compound, symmetry, case, functional, remark, result
N substituting for O near the interface of Al₂O₃ on Al₀.₂₅Ga₀.₇₅N(0001), -, "1.1 Å into the amorphous Al2O3 from interface 2, the N face, (000-1), of Al0.25Ga0.75N against Al2O3, at a site bonded to 3 Al, Fermi level at the VBM of Al0.25Ga0.75N, against N2 molecules and O2 molecules", HISS, one site in one model; not checked against measurements, "formation energy, charge state +1 3.66 eV; formation energy, charge state 0 4.88 eV; formation energy, charge state -1 7.48 eV"
gaseous Mg(EtCp)(OH), -, name: (ethylcyclopentadienyl)(hydroxo)magnesium, binary-encounter-Bethe (BEB) theory on G0W0 levels//ωB97X-D3(BJ), not checked against measurements, E(σ_max) for electron-impact ionization 72 eV
GaN, -, "arsenic-germanium pair (As_N–Ge_Ga), charge +1, atom: N with 1 Ge at 1.88 Å and 3 Ga at 1.96 to 2.00 Å, 1.9 Å from the defect", PBEsol ΔSCF on r²SCAN geometries, such values missed their lab check, N 1s core-level binding energy shift from the defect-free crystal 0.83 eV
the reaction Ir(MeCp)(cod)* → Ir(cyclo[C(CH2)CHCHCHCH])(cod)* + H* on Ir(111) precovered with 5.6 NH per nm², -, "1.61 nm² cell, cod: 1,5-cyclooctadiene", rev-vdW-DF2, "this method missed its lab check on clean surfaces' barriers; the layer has a lower arrangement that the search missed; the barrier may be too high, as the path starts above the reactants' lowest state; the search may have missed a lower arrangement of the layer; it binds differently on the clean surface", "E_TS(covered) − E_TS(clean), both relative to the gas phase 0.87 eV"
AlAs, "F-43m, cubic", "B substituting for Al at the Al core of a 90° Shockley partial, Burgers vector 1/6⟨112⟩, line along ⟨110⟩, glide plane (111), core structure: glide set, with the double-period reconstruction, one defect per 16.1 Å of line", r²SCAN, this method missed its lab check in Si, "defect–dislocation binding energy for q = 0, positive for attraction 0.64 eV"
otherwise bare Si(001)-2×1 with a single-atomic-layer Ge termination, -, "reaction GeCl3* → GeCl2* + Cl* (decomposition of an adsorbed fragment; the group's Cl moves to a surface Ge atom that is two bonds from its site, and its Ge atom bonds to a surface Ge atom that is two bonds from its site) at the two atoms of one dimer (Ge-GeCl3 and Ge-Cl), 2.36 nm² cell", HSE06-D3(BJ)//r²SCAN+rVV10, not checked against measurements, "reaction energy to the product, at the best site found -0.44 eV"
reaction CH4* → CH3* + H* on Al-terminated γ-TiAl(110) precovered with 4.4 Al(CH3) per nm², -, 1.37 nm² cell, r²SCAN+rVV10//rev-vdW-DF2, not checked against measurements; the slab's lower magnetic state isn't used, energy of reaction with all species adsorbed separately 0.63 eV
the gas-phase protolysis TaBr4I + HI → TaBr3I2 + HBr, -, -, ωB97M-V//ωB97X-D3(BJ), -, quantum tunnelling correction factor at 100 °C from the Eckart model for the highest transition state 1.2; quantum tunnelling correction factor at 200 °C from the Eckart model for the highest transition state 1.1; quantum tunnelling correction factor at 300 °C from the Eckart model for the highest transition state 1.1; quantum tunnelling correction factor at 400 °C from the Eckart model for the highest transition state 1.1
clean 2-layer Ge/Si(001)-2×1, -, "neutral N atom on Si's site, 2.36 nm² cell", HSE06-D3(BJ)//r²SCAN+rVV10, r2SCAN+rVV10 missed its lab check; includes a rearrangement of the surface, "energy of the atom in the third layer under a dimer row relative to the ninth layer -0.93 eV; ΔE(9→4) between dimer rows, negative when favorable -0.07 eV; segregation energy from the ninth to the fourth atomic layer (under a dimer row), negative if favourable -1.00 eV; sixth-layer segregation energy, referenced to the ninth layer, negative if favourable -0.04 eV"
amorphous In-Ga-Zn oxide (In:Ga:Zn = 2:1:3), -, "O atom (bonded to 1 Ga and 2 Zn; to 1 In, 1 Ga and 2 Zn without the defect; 3.04 Å from the defect) at two interstitial H from a split H2 (charge 0; as one H on metal and a hydroxyl; the metals nearest to either H are Zn at 1.7 Å, Zn at 1.8 Å, Zn at 2.2 Å, In at 2.6 Å and In at 2.8 Å)", r²SCAN, not checked against measurements; a learned potential made the glass; with the core hole its sign may differ, "O 1s BE shift (initial state only) vs. mean O BE of the defect-free film 0.14 eV; O 1s binding energy shift without final-state effects, relative to the same atom in the absence of the defect 0.01 eV"
aqueous cleavage of the Si-O bond of the silicon oxynitride cluster model Si(NH₂)₂(OH)-OSiH₃ by HF₂⁻ with NH₄⁺, -, "3 further explicit waters, etchant at 1 mol/L, its parts already together, associative path", ωB97M-V/C-PCM//B3LYP-D4, this method missed its lab check, "ΔG(INT3, adduct) vs. separated reactants at 25 °C -64.1 kJ/mol; G(TS4) − G(separated reactants) for Si-O cleavage at 25 °C 24.1 kJ/mol; G(product complex) − G(separated reactants) at 25 °C 15.6 kJ/mol"
Si monovacancy near the interface between SiO₂ and Si(111), -, "0.7 Å into the Si from interface 2, at a site bonded to 1 O + 3 Si", r²SCAN, one site in one model; one charge is only metastable; not converged with the cell's size; the same calculation in HSE06 missed its lab check, "E(+1/0) − E_V, with E_V of Si -1.13 eV"
amorphous In-Zn-O with In:Zn = 5:1, -, "In atom (bonded to 6 O; 3.84 Å from the defect) at an O vacancy holding one H (charge +1; as H on metal; the missing O was bonded to 2 In and 2 Zn; nearest metals Zn at 1.9 Å, In at 2.2 Å, In at 2.3 Å, Zn at 2.7 Å and In at 3.8 Å)", r²SCAN, "such values missed their lab check, which had only other elements; a learned potential made the glass", ¹¹⁵In nuclear quadrupole coupling constant (C_Q) -117 MHz; quadrupolar asymmetry parameter η_Q 0.83
"SiBr4 adsorbed on Si(111), with one H on each top Si atom", -, "coverage 0.87 per nm², intact", r²SCAN+rVV10, -, "total Bader charge summed over the adsorbate atoms, net of nuclear charge 0.00 e; ΔE_vac on adsorption -0.04 eV"
reaction Rh(PF3)* → Rh* + PF3* on Si-terminated MnP-type RhSi(011) (axes b < a < c) precovered with 15.2 Si per nm², -, 1.58 nm² cell, r²SCAN+rVV10//rev-vdW-DF2, this method puts whole depositions too far uphill, energy of reaction with all species adsorbed separately 1.70 eV
amorphous Ga-Zn-O with Ga:Zn = 1:5, -, "H atom (neighbours Zn at 1.62 Å (which has 3 O), Zn at 1.80 Å (4 O); nearest O at 2.51 and 2.73 Å) at interstitial H (charge -1; as H on metal; nearest metals Zn at 1.6 Å, Zn at 1.8 Å, Zn at 3.0 Å, Zn at 3.0 Å and Zn at 3.2 Å)", LAK on r²SCAN geometries, "such values missed their lab check, which had only other elements; a learned potential made the glass; usually not the lowest form at this charge", nuclear quadrupole coupling constant C_Q of ²H 0.063 MHz; quadrupolar asymmetry parameter η_Q 0.32
hydroxylated rutile-phase SnO₂(110) bearing 4.7 terminal and 4.7 bridging OH groups per nm², -, "reaction O-H* + ZnMe2 → O-ZnMe* + CH4 (first ligand exchange), 1.29 nm² cell", RPBE//r²SCAN+rVV10, not checked against measurements; sensitive to the slab's thickness, "adsorption energy before reaction (negative if bound) 0.34 eV; overall reaction energy, from separated reactants to separated products -1.09 eV; E(adsorbed products) − E(separated reactants), before desorption -0.85 eV; energy of desorption of the gaseous product -0.24 eV"
bare (111)-oriented aluminum surface, -, "C atom (bonded to H, O and 2 C) of intact adsorbed AlMe2(OiPr), coverage 0.91 per nm²", r²SCAN ΔSCF on r²SCAN+rVV10 geometries, not checked against measurements, "core-level C 1s binding-energy shift (relative to C bonded to H, O and 2 C in gaseous AlMe2(OiPr), after adding the adsorbate-free surface's work function) -1.08 eV; initial-state part of the C 1s shift (relative to C bonded to H, O and 2 C in gaseous AlMe2(OiPr), after adding the adsorbate-free surface's work function) 1.01 eV; final-state (screening) part of the C 1s shift (relative to C bonded to H, O and 2 C in gaseous AlMe2(OiPr), after adding the adsorbate-free surface's work function) -2.09 eV"
non-crystalline Al₂O₃ layer over a non-crystalline InGaZn₄O₇ underlayer, -, Al atom (bonded to 5 O at 1.76 to 1.90 Å; 4.6 Å from the defect's centre; 3.3 Å into the amorphous Al2O3 from the other interface) at an O vacancy with added H (charge +3; 3.7 Å into the amorphous Al2O3 from the interface) in a stack, HSE06, one small model of the interface; includes a wider rearrangement of the stack; atoms move off their sites; the passivant doesn't stay bonded at the defect; a lower structure may be missing, net charge on Al from ground-state IAO population analysis 1.34 e
H-terminated Ge(111) (one H per surface Ge atom), -, "etch step (*Ge)SiH3 + HCl(g) → *GeH + SiH3Cl(g) (HCl breaking the last Si-Ge back bond), 1.25 nm² cell", HSE06-D3(BJ)//r²SCAN+rVV10 with a ωB97M-V cluster correction, not checked against measurements, "reactant adsorption energy (negative if bound) -0.18 eV; energy of the separated products relative to the separated reactants -0.44 eV; reaction energy ΔE_r (free reactants to adsorbed products, desorption excluded) -0.71 eV; desorption energy E_des of the volatile product 0.27 eV"
adsorbed CH₃CH₂I → adsorbed C₂H₅ + adsorbed I on Ru(0001) bearing 1.9 adsorbed chd per nm², -, "1.59 nm² cell, chd: 1,3-cyclohexadiene", rev-vdW-DF2, not checked against measurements, energy of reaction with all species adsorbed separately -1.50 eV
Al₃Nb, "I4/mmm, tetragonal", "D022 structure, under a constant hydrostatic pressure of 8 GPa, in tension along [001], other stresses relaxed, stress and strain counted from the hydrostatic state", PBEsol, past the first instability in r2SCAN, Cauchy stress at 35% tensile strain 38.8 GPa
monoclinic HfO₂, -, "lanthanum-niobium pair (La_Hf–Nb_Hf), charge +1, spin 1/2, about C1 symmetry, nucleus: La with 7 O at 2.30 to 2.42 Å, part of the defect, 4.38 Å from the atom with the most spin", HSE06, the isotropic part lacks core polarization, ¹³⁹La isotropic hyperfine coupling constant 120 MHz; ¹³⁹La dipolar hyperfine term A_dip (A∥ = A_iso + 2A_dip) 38.5 MHz
gaseous ZrCl3(NEtMe), -, name: trichloro(ethylmethylamido)zirconium, G0W0@ωB97X-D3(BJ)//ωB97X-D3(BJ), not checked against measurements, "BE of occupied level 7 (levels counted from the highest, degeneracies grouped) 12.4 eV; BE of occupied level 8 (levels counted from the highest, degeneracies grouped) 12.8 eV; BE of occupied level 9 (levels counted from the highest, degeneracies grouped) 13.1 eV; BE of occupied level 10 (levels counted from the highest, degeneracies grouped) 13.4 eV; BE of occupied level 11 (levels counted from the highest, degeneracies grouped) 13.8 eV; BE of occupied level 12 (levels counted from the highest, degeneracies grouped) 14.7 eV"